* InSbTe3 [R3m]: a fit to the RPA's screening (on r2SCAN's bands) range-separation parameter of the model dielectric function 1.16 Å⁻¹
* Sc3GaS6 [R3]: DFT (r2SCAN) ΔHf -1.75 eV per atom
* Ba2CaO3 [P-3m1]: DFT (r2SCAN) calculated density 5.39 g cm⁻³, formation energy with respect to competing phases 89 meV/atom, cohesive energy Ec 5.27 eV per atom
* Mg3V2O8 [R-3m]: DFT (r2SCAN) calculated density 3.53 g cm⁻³, formation energy with respect to competing phases 19 meV/atom, cohesive energy Ec 5.68 eV per atom; vs measured: Mg3V2O8 (orthorhombic, Cmce): density 3.473 g/cm³ (calculated crystallographic density)
* Ti4NiSb2 [I4/mcm]: DFT (r2SCAN) ΔHf -0.52 eV per atom
* Zr2Se3S3 [Pm]: r2SCAN+rVV10 net magnetic moment μ 0.00 μB per atom
* Y4CuTe3 [Cmmm]: hybrid DFT (HSE06) calculated E_gap 0.00 eV
* CuBC4N4 [P-43m], (110) surface: r2SCAN+rVV10 surface energy 0.36 J/m^2
* Ca4Ni3C5 [C2/m]: r2SCAN, from the optical spectrum plasma frequency of the conduction electrons 1.65 eV
* TiRhSi [Pnma]: DFT (r2SCAN) bulk modulus B0 202 GPa
* Y3MgIn2 [Cmmm]: DFT (r2SCAN) rigidity modulus 32 GPa, Young's modulus (Y) 81 GPa
* BaY2Te4 [Pnma], gap: HSE06, wavelength: 750, thickness: 500: r2SCAN with independent particles and HSE06's gap, where absorption reaches 1 per μm (remark: 0.72 eV above the gap) optical absorption edge taken at α = 1 μm⁻¹ 2.19 eV
* Te2O3F2 [P-1]: r2SCAN+D4 bulk modulus B0 30 GPa
* TiTaNi6 [P-6m2]: DFT (r2SCAN) ΔHf -0.39 eV per atom
* HgSnS3 [C2221], temperature: 300: DFT (r2SCAN) lattice thermal conductivity along the c axis at 300 K (BTE, r2SCAN) 0.78 W/m-K
* Y2GeCl2 [R-3m]: r2SCAN+D4 calculated density 4.00 g cm⁻³, formation energy with respect to competing phases -44 meV/atom